Simulation summary

| Compound | Space group | System | Method | Remark | γ_surf [J/m^2] |
|---|---|---|---|---|---|
| TlGaSeTe | P4/mbm | (100) surface, 4.2 Å film | PW91 | doubtful: it includes the strain energy of another functional's geometry | 0.19 |
| iridium dioxide (IrO2) | P4_2/mnm | (001) face, film thickness 4.8 Å | MACE-MPA-0 (machine-learned potential) | - | 2.08 |
| ordered CdS0.8Se0.2 | Imm2 | (100) face, film thickness 6.2 Å | r²SCAN | - | 0.47 |
| NiAs-type NiBi | P63/mmc | (10-10) surface, 3.6 Å film | LDA | doubtful: it includes the strain energy of another functional's geometry | 0.91 |